Computed values

[SG4] BaRhZn2 (space group R3m), (11-20) surface, t_film = 6.5 Å: calculated E_g = 0.00 eV
[PET-OMAD-S (machine-learned potential)] Mg3Pd3Ga2 (space group Cmcm), (010) surface, 9.9 Å film: surface energy γ = 1.00 J m-2
[PBEsol] Cd2S5Se2Zn5 (space group R3m): Hill shear modulus = 26.27 GPa, Young's modulus E in the Hill approximation = 69.84 GPa, elastic constant C11 = 108.0 GPa, elastic constant C12 = 48.40 GPa
[r²SCAN] S3SeSnZr (space group C2/m), indium on the tin site (next to 4 S and 2 Se), 1 in every 4 substituted: unit-cell edge length a = 12.89 Å, b-axis lattice constant = 7.429 Å, c lattice constant = 7.409 Å, avg. dopant–NN distance (6 neighbors) = 2.679 Å, lattice volume change on a per-atom basis = -0.018 %